First-principles data

At the DFT (r2SCAN) level, L12 Al3Tm shows a nearest neighbours (Tm–Al) of 2.97 Å.